First-principles data

r2SCAN ΔSCF run on wurtzite AlN, Li–vacancy defect pair (Li_Al–V_N), charge -1, atom: N with 3 Al at 1.82 to 1.83 Å and 1 Li at 1.97 Å, 2.0 Å from the defect (remark: such values missed their lab check) finished: core-level N 1s binding-energy shift (relative to the perfect crystal) = -1.63 eV, initial-state part of the N 1s shift (relative to the perfect crystal) = -1.56 eV, final-state (screening) part of the N 1s shift (relative to the perfect crystal) = -0.07 eV
r2SCAN ΔSCF on HSE06 geometries run on SiO2 on Si3N4, N atom (bonded to 2 Si at 1.68 to 1.72 Å and 1 Al at 1.86 Å; bonded to the added Al; 2.9 Å into the amorphous Si3N4 from the interface) at a Si dangling bond (backed by three N) with Al in place of the Si (charge -1; spin moment 1 μB; 2.1 Å into the amorphous Si3N4 from the interface) in a stack (remark: atoms' shifts narrowly missed their lab check; one small model of the interface; the mean of any spin-split line) finished: core-level N 1s binding-energy shift (relative to the mean line inside the amorphous Si3N4 without the defect) = -1.72 eV
RPBE ΔSCF on r2SCAN+rVV10 geometries run on Ir(111), with a quarter layer of O in fcc hollows (2×2), N atom (in C4H12N2Si; bonded to 2 C and Si) of reacted SiH2(NMe2)2 (split into C4H12N2Si (on Ir and O), H (on O) and H (on Ir)), coverage 0.98 per nm² (remark: not checked against measurements; other products may be lower) finished: core-level N 1s binding-energy shift (relative to N bonded to 2 C and Si in gaseous SiH2(NMe2)2, after adding the adsorbate-free surface's work function) = -0.17 eV
r2SCAN ΔSCF on r2SCAN+rVV10 geometries run on clean, distorted cubic TaN(100) surface, N atom (bonded to N, and to Ta of the surface) of intact adsorbed N2, coverage 0.65 × 10¹⁴ cm⁻² (remark: not checked against measurements; the thin slab distorts; the surface is metastable, as it has a lower form; the slab is probably too thin, so it may be 0.4 eV off) finished: core-level N 1s binding-energy shift (relative to N bonded to N in gaseous N2, after adding the adsorbate-free surface's work function) = -8.63 eV, initial-state part of the N 1s shift (relative to N bonded to N in gaseous N2, after adding the adsorbate-free surface's work function) = -1.92 eV, final-state (screening) part of the N 1s shift (relative to N bonded to N in gaseous N2, after adding the adsorbate-free surface's work function) = -6.71 eV